{"formula": "C40 VSi2(0001) / 4 atomic planes of hcp Ru(0001) / C40 VSi2(0001) junction", "case": "stacking listed from the bottom, 1:3:1 coincidence supercell, up to 2.2% strain, close-packed rows aligned", "xc": "DFT (r2SCAN)", "remark": "this method missed its lab check; an idealized interface", "work of adhesion of the interface between Ru and the upper VSi2 [J m⁻²]": 4.81}
{"formula": "bcc Mo(110) / Sc-terminated CrB-type ScSi(010) junction", "case": "layers bottom-up, 12:6 surface cells, max. strain 1.7%, close-packed directions parallel", "xc": "RPBE", "remark": "the same calculation in r2SCAN missed its lab check; an idealized interface", "work of adhesion between bottom Mo and top ScSi [J m⁻²]": 2.15}
{"formula": "Mo/TiN/Mo via interface, bcc Mo(110) on both sides, with 7 atomic planes of Ti-terminated rock-salt TiN(111)", "case": "stacking listed from the bottom, 10:9:10 coincidence supercell, up to 0.9% strain, close-packed rows aligned", "xc": "RPBE", "remark": "the same calculation in r2SCAN missed its lab check; an idealized interface", "Wad between the TiN and the upper Mo [J m⁻²]": 4.41}
{"formula": "fcc Ir(111) / Pd3Si-terminated Fe2P-type Pd2Si(0001) junction", "case": "bottom-to-top order, 16:3 surface-cell match, maximum strain 1.5%, 21° twist between close-packed rows of successive crystals", "xc": "RPBE", "remark": "the same calculation in r2SCAN missed its lab check; an idealized interface", "work of adhesion between bottom Ir and top Pd2Si [J m⁻²]": 2.47}